W2Mo3S2Se8 (space group Cm) by OFR2 → theoretical smallest direct gap 1.481 eV
Pb2SnSe2Te (space group P-3m1), neutral vacant Se site, 24-atom supercell, referenced to the pure elements by PET-MAD-S 1.6 (machine-learned potential) → formation energy E_f 2.34 eV
SrHN (space group Cmcm), (001) surface plane, 8.1 Å thick film by mBEEF → electron affinity 1.45 eV
CoPd6Zn (space group P4/mmm), neutral H interstitial, 32-atom cell, from the pure elements by DFT (r2SCAN) → formation energy E_f -0.06 eV
Hf5Ir3 (space group P63/mcm), substitutional Zr impurity at the Hf site (8-fold site), 1 of 20 replaced by hybrid DFT (HSE06) → energy of substitution 0.05 eV
TiNb2Ga2 (space group P4/mbm) by DFT (PBEsol) → lowest zone-center optical phonon frequency (negative if imaginary) 117.7 cm^-1
CoNi4Cu3 (space group P3m1) by hybrid DFT (HSE06) (remark: doubtful) → E_form -0.04 eV/atom
Hf3S2SeTe3 (space group Cm), neutral vacant Te site (site 3 of 3), 27-atom supercell, referenced to the pure elements by DFT-LDA (remark: doubtful: it includes the strain energy of another functional's geometry) → formation energy E_f 2.79 eV
SrCaAl4O8 (space group Imm2), neutral vacant O site (site 2 of 3), 42-atom supercell, referenced to the pure elements by hybrid DFT (HSE06) → formation energy E_f 6.07 eV
WAlO4 (space group Cmmm), (100) surface plane, 15.9 Å thick film by optB86b-vdW → density of states within about 0.2 eV of the Fermi energy 0.147 states/eV per atom
Pt2SSe2Te (space group P21), substitutional P impurity at the Se site (next to 2 Pt and 1 Te), doped with 12.5% phosphorus by revPBE0 (remark: doubtful: the run may have ended in a false, metastable or unconverged electronic or spin state) → theoretical largest energy gap near the Fermi level 1.081 eV, theoretical occupied-unoccupied gap 0.000 eV, total magnetic moment per cell 0.250 μB, largest local magnetic moment (spin contribution) 0.073 μB
Ti4Rh3 (space group R-3), neutral interstitial C, 28-site supercell by DFT (r2SCAN) → maximum host-atom displacement 0.479 Å
Si5C7 (space group Pm), substitutional Sn impurity at the Si site (site 5 of 5), 1 of 20 replaced by DFT (PBEsol) → energy of substitution 3.34 eV
MgCd2HgTe4 (space group Pm), substitutional Cl impurity at the Te site (next to 1 Cd, 2 Hg and 1 Mg), 1 of 16 replaced by hybrid DFT (HSE06) → theoretical largest energy gap near the Fermi level 1.280 eV, theoretical occupied-unoccupied gap 0.000 eV
Ti6ZnGa (space group P4/mmm), neutral vacant Ti site (next to 2 Ga, 8 Ti and 2 Zn), 32-atom supercell, referenced to the pure elements by DFT (r2SCAN) → formation energy E_f 2.02 eV
Mg4MnNi7 (space group C2221), middle impurity pair by DFT (r2SCAN) (remark: doubtful) → degree of spin polarisation around E_F -7.79 %, total magnetic moment per cell 9.179 μB